DFT results

At the HSE03 level, the (10-10) surface of Pb3S2Se in P-3m1 (3.7 Å film) shows a computed minimum direct band gap of 1.168 eV.
At the GGA-PBE level, $\mathrm{C_{B}}$ in Li$_3$Zr$_2$Ir$_3$B in R3m (site fraction 1/4) (remark: doubtful: it includes the strain energy of another functional's geometry) shows a substitution energy E$_{sub}$ of 0.9 eV.
According to MACE-MPA-0+D3(BJ) (machine-learned potential), neutral $\mathrm{Hf_{Zr}}$ in Hf$_2$ZrSe$_6$ in P$\bar{3}$m1 (pure-element reservoirs, 36-atom supercell) has a defect formation energy of -0.1 eV.
At the LDA level, the (11$\bar{2}$0) facet of CdGeP$_2$ in R3m (6.0 Å thin film) shows a vacuum work function of 5.3 eV.
According to GGA-PBE, TaTiGeSi3 in C2 has a volume of 15 Å^3/atom.
At the r²SCAN level, Mg$_2$Y Laves phase shows a DOS within ~0.4 eV of E$_F$ of 0.966 states/eV per atom.
According to PET-OMat-S (machine-learned potential), ordered InP$_{0.25}$Sb$_{0.75}$ in Pmm2 has an elastic Debye temperature θ$_D$ of 205.0 K.
According to GGA-PBE, the (100) facet of PtPdSi$_2$ in Pmn2$_1$ (7.2 Å thin film) has a surface energy σ of 1.4 J/m^2.
According to r2SCAN+D3(BJ), $\mathrm{Pb_{In}}$ (next to 1 In and 3 Te) in ordered InTe$_{0.5}$Se$_{0.5}$ in P6$_3$mc (site fraction 1/16) has a lattice parameter along the a axis of 4.188 Å, a unit cell dimension c of 17.52 Å, an avg. dopant–NN distance (4 neighbors) of 2.969 Å and a relative change in volume per atom of 0.823 %.
According to PET-MAD-S 1.6 (machine-learned potential), Li$_4$AgCl$_3$Br$_2$ in Immm has a volume of 19 Å^3/atom.
According to GGA-PBE, ScAl in R$\bar{3}$m ((111) biaxial strain, ε$_∥$ = +4.5%) has a DOS within ~0.4 eV of E$_F$ of 0.591 states/eV per atom.
According to GGA-PBEsol, $\mathrm{As_{Si}}$ (site 2 of 3) in ordered IrGe$_{0.25}$Si$_{0.75}$ in Pmc2$_1$ (16.7% As-doped) (remark: doubtful) has a lattice parameter along the a axis of 3.475 Å and a unit-cell edge length b of 12.30 Å.
According to r²SCAN, FeCo$_4$Pd in Cm has a DOS within ~0.4 eV of E$_F$ of 0.786 states/eV per atom, a degree of spin polarisation around E$_F$ of -68.00 % and a largest on-site spin moment of 2.870 μB.
According to HSE06@PBE, anti-Ruddlesden–Popper Ca$_4$Bi$_2$O has a computed minimum direct band gap of 1.942 eV.
At the r²SCAN level, $\mathrm{Zn_{Ge}}$ in TiVSiGe in Pm (ε$_{biaxial}$ = -0.8%, strain plane (010) in the ordered-cell basis, doping level 1/6) (remark: doubtful: it includes the strain energy of another functional's geometry) shows a substitution energy E$_{sub}$ of 0.1 eV.
At the PBE+D3(BJ) level, neutral $\mathrm{V_{Te}}$ (site 3 of 3) in ordered ZrSe$_{0.5}$Te$_{1.5}$ in P3m1 (24-atom simulation cell) shows an avg. 1NN radial relaxation around the defect (+ outward, − inward) of 0.020 Å and a greatest distance moved by any host atom of 0.032 Å.
According to GGA-PBEsol, Li$_8$SeS$_3$O$_{16}$ in P1 has an alloy formation enthalpy from the P21/c parent compounds Li$_2$SO$_4$ and Li$_2$SeO$_4$ of 1.753 meV atom⁻¹.
According to PBEsol+D3, the (11$\bar{2}$0) facet of ordered Mg$_{0.5}$Zn$_{0.5}$O in R3m (8.2 Å thin film) has an ionization potential (IP) of 5.5 eV.
According to PET-OMAD-S (machine-learned potential), neutral $\mathrm{V_{Te}}$ in NbWS$_3$Te in P3m1 (biaxially strained by +0.8% in the (0001) plane (ordered-cell indices), supercell of 24 atoms, chemical potentials of the pure elements) (remark: doubtful: it includes the strain energy of another functional's geometry) has a defect formation energy of 2.4 eV.
According to r²SCAN, a neutral vanadium antisite on the Nb site (site 2 of 2) in Nb$_4$VSe$_8$ in P6$_3$/mmc (pure-element reservoirs, 26-atom supercell) (remark: doubtful: it includes the strain energy of another functional's geometry) has a defect formation energy of 0.7 eV.
At the LDA level, CoNiSi$_4$ in Pmmn shows a formation energy from the elements of -0.5 eV/atom.
According to LDA, NaAgSc$_2$TeSe$_3$ in Pmmm has a volume of 21 Å^3/atom.
At the PW91 level, the (010) facet of TiVSi$_4$ in Amm2 (6.9 Å thin film) shows a DOS within ~0.2 eV of E$_F$ of 0.530 states/eV per atom.
At the HSEsol level, InAlS3 in R3c shows a computed band gap of 2.6 eV.